DFT results

Q: What does PBEsol give for substitutional Pt on the Si site in nickel disilicide in Fm-3m (remark: not checked against measurements; the real crystal may never be dilute in its defects)?
A: The E_f − E_f,min for Pt sites, Ni-rich limit bounded by zero native defect formation energy is 0.00 eV, the E_f − E_f,min for Pt sites, Si-rich limit bounded by zero native defect formation energy is 1.74 eV and the relative formation energy of Pt (most stable site = 0) at chemical potentials midway between the two limits is 0.67 eV.